First-principles data

perovskite SrTiO3, (110) film clamped to the lattice of SrIrO3, space group Cc, pseudocubic axes a ≤ b by DFT (PBEsol) (remark: the same calculation in r2SCAN+rVV10 missed its lab check; the cell is polar, so this may be a frozen ferroelectric's response; r2SCAN+rVV10 missed a lab check of how strain shifts anatase's soft mode; omits the quantum motion that keeps real SrTiO3 non-polar) -> frequency of the a-polarised soft phonon 47 cm-1, soft TO mode frequency for E ∥ b 47 cm-1, c-axis soft-mode frequency 34 cm-1, relative contribution of the soft mode to the lattice dielectric constant along a 0.14, soft-mode fraction of the ionic dielectric tensor component ε$_{ion}$,bb 0.14, ratio of the soft-mode dielectric strength to the ionic permittivity along c 0.25
rutile TiO2 with 2 Ga for Ti and 1 O vacancy in 8 formula units, lowest arrangement found, (101) film clamped to the lattice of MoO2, space group P1, the ideal rutile cell's axes by r2SCAN+rVV10 (remark: this method missed its lab check; for one orientation of the dopants; r2SCAN+rVV10 missed a lab check of how strain shifts anatase's soft mode; undoped rutile TiO2 comes out much too soft) -> frequency of the a-polarised soft phonon 75 cm-1, soft TO mode frequency for E ∥ b 75 cm-1, c-axis soft-mode frequency 130 cm-1, relative contribution of the soft mode to the lattice dielectric constant along a 0.14, soft-mode fraction of the ionic dielectric tensor component ε$_{ion}$,bb 0.13, ratio of the soft-mode dielectric strength to the ionic permittivity along c 0.37
anatase TiO2 with 2 Al for Ti and 1 O vacancy in 8 formula units, lowest arrangement found, (001) film at +2% biaxial strain, space group P-1, the ideal anatase cell's axes a ≤ b by DFT (LDA) (remark: the same calculation in r2SCAN+rVV10 missed its lab check; r2SCAN+rVV10 missed a lab check of how strain shifts anatase's soft mode) -> frequency of the a-polarised soft phonon 378 cm-1, soft TO mode frequency for E ∥ b 60 cm-1, c-axis soft-mode frequency 60 cm-1, relative contribution of the soft mode to the lattice dielectric constant along a 0.14, soft-mode fraction of the ionic dielectric tensor component ε$_{ion}$,bb 0.32, ratio of the soft-mode dielectric strength to the ionic permittivity along c 0.25
rutile TiO2 with 2 La for Ti and 1 O vacancy in 8 formula units, lowest arrangement found, (110) film at 0% biaxial strain, space group P1, the ideal rutile cell's axes a ≤ b by r2SCAN+rVV10 (remark: this method missed its lab check; the rutile cell is partly reconstructed; for one orientation of the dopants; r2SCAN+rVV10 missed a lab check of how strain shifts anatase's soft mode; undoped rutile TiO2 comes out much too soft) -> frequency of the a-polarised soft phonon 182 cm-1, soft TO mode frequency for E ∥ b 315 cm-1, c-axis soft-mode frequency 410 cm-1, relative contribution of the soft mode to the lattice dielectric constant along a 0.14, soft-mode fraction of the ionic dielectric tensor component ε$_{ion}$,bb 0.11, ratio of the soft-mode dielectric strength to the ionic permittivity along c 0.08
a (100) superlattice of rutile TiO2 and ZrO2, 1 and 1 cation planes in turn, stress-free, space group Cmc21, the ideal rutile cell's axes by DFT (LDA) (remark: the same calculation in r2SCAN+rVV10 missed its lab check; the cell is polar, so this may be a frozen ferroelectric's response; undoped rutile TiO2 comes out much too soft) -> frequency of the a-polarised soft phonon 184 cm-1, soft TO mode frequency for E ∥ b 184 cm-1, c-axis soft-mode frequency 54 cm-1, relative contribution of the soft mode to the lattice dielectric constant along a 0.40, soft-mode fraction of the ionic dielectric tensor component ε$_{ion}$,bb 0.40, ratio of the soft-mode dielectric strength to the ionic permittivity along c 0.24
perovskite SrTiO3 with 1 In for Ti and 1 interstitial H in 4 formula units, lowest arrangement found, stress-free, space group P1, pseudocubic axes a ≤ b ≤ c by DFT (PBEsol) (remark: the same calculation in r2SCAN+rVV10 missed its lab check; the cell is polar, so this may be a frozen ferroelectric's response; omits the quantum motion that keeps real SrTiO3 non-polar) -> frequency of the a-polarised soft phonon 95 cm-1, soft TO mode frequency for E ∥ b 49 cm-1, c-axis soft-mode frequency 185 cm-1, relative contribution of the soft mode to the lattice dielectric constant along a 0.22, soft-mode fraction of the ionic dielectric tensor component ε$_{ion}$,bb 0.45, ratio of the soft-mode dielectric strength to the ionic permittivity along c 0.17
Ruddlesden-Popper Sr$_{2}$TiO$_{4}$ supercell (4 f.u.) in which Ca replaces 2 of the Sr atoms, lowest arrangement found, stress-free, space group Cm, the ideal Ruddlesden-Popper cell's axes a ≤ b by DFT (PBEsol) (remark: the same calculation in r2SCAN+rVV10 missed its lab check; its symmetry isn't settled) -> frequency of the a-polarised soft phonon 126 cm-1, soft TO mode frequency for E ∥ b 28 cm-1, c-axis soft-mode frequency 227 cm-1, relative contribution of the soft mode to the lattice dielectric constant along a 0.30, soft-mode fraction of the ionic dielectric tensor component ε$_{ion}$,bb 0.33, ratio of the soft-mode dielectric strength to the ionic permittivity along c 0.10
rutile TiO2 with 1 Be for Ti and 2 Sb for Ti in 8 formula units, lowest arrangement found, stress-free, space group P1, the ideal rutile cell's axes a ≤ b by DFT (PBEsol) (remark: the same calculation in r2SCAN+rVV10 missed its lab check; the rutile cell is partly reconstructed; the cell is polar, so this may be a frozen ferroelectric's response; undoped rutile TiO2 comes out much too soft) -> frequency of the a-polarised soft phonon 95 cm-1, soft TO mode frequency for E ∥ b 111 cm-1, c-axis soft-mode frequency 129 cm-1, relative contribution of the soft mode to the lattice dielectric constant along a 0.21, soft-mode fraction of the ionic dielectric tensor component ε$_{ion}$,bb 0.13, ratio of the soft-mode dielectric strength to the ionic permittivity along c 0.13
rutile TiO2 with 2 Al for Ti and 1 O vacancy in 8 formula units, lowest arrangement found, (110) film strained 50% of the way to the lattice of MoO2, space group Cm, the ideal rutile cell's axes a ≤ b by DFT (LDA) (remark: the same calculation in r2SCAN+rVV10 missed its lab check; the cell is polar, so this may be a frozen ferroelectric's response; r2SCAN+rVV10 missed a lab check of how strain shifts anatase's soft mode; undoped rutile TiO2 comes out much too soft) -> frequency of the a-polarised soft phonon 104 cm-1, soft TO mode frequency for E ∥ b 104 cm-1, c-axis soft-mode frequency 104 cm-1, relative contribution of the soft mode to the lattice dielectric constant along a 0.23, soft-mode fraction of the ionic dielectric tensor component ε$_{ion}$,bb 0.23, ratio of the soft-mode dielectric strength to the ionic permittivity along c 0.13
Ruddlesden-Popper phase Sr$_{2}$TiO$_{4}$, I4/mmm film, (001) orientation, biaxial strain of -1%, a ≤ b along the ideal Ruddlesden-Popper axes by r2SCAN+rVV10 (remark: this method missed its lab check; r2SCAN+rVV10 missed a lab check of how strain shifts anatase's soft mode) -> frequency of the a-polarised soft phonon 166 cm-1, soft TO mode frequency for E ∥ b 166 cm-1, c-axis soft-mode frequency 220 cm-1, relative contribution of the soft mode to the lattice dielectric constant along a 0.51, soft-mode fraction of the ionic dielectric tensor component ε$_{ion}$,bb 0.51, ratio of the soft-mode dielectric strength to the ionic permittivity along c 0.31
anatase TiO2 with 2 In for Ti and 2 interstitial H in 8 formula units, lowest arrangement found, stress-free, space group P1, the ideal anatase cell's axes a ≤ b by DFT (LDA) (remark: the same calculation in r2SCAN+rVV10 missed its lab check) -> frequency of the a-polarised soft phonon 255 cm-1, soft TO mode frequency for E ∥ b 122 cm-1, c-axis soft-mode frequency 318 cm-1, relative contribution of the soft mode to the lattice dielectric constant along a 0.24, soft-mode fraction of the ionic dielectric tensor component ε$_{ion}$,bb 0.18, ratio of the soft-mode dielectric strength to the ionic permittivity along c 0.11
perovskite phase of NaTaO$_{3}$, relaxed to zero stress, Pnma symmetry, referred to the pseudocubic cell with a ≤ b ≤ c by DFT (PBEsol) (remark: the same calculation in r2SCAN+rVV10 missed its lab check; the soft mode is very sensitive to the pseudopotentials) -> frequency of the a-polarised soft phonon 83 cm-1, soft TO mode frequency for E ∥ b 83 cm-1, c-axis soft-mode frequency 96 cm-1, relative contribution of the soft mode to the lattice dielectric constant along a 0.52, soft-mode fraction of the ionic dielectric tensor component ε$_{ion}$,bb 0.52, ratio of the soft-mode dielectric strength to the ionic permittivity along c 0.92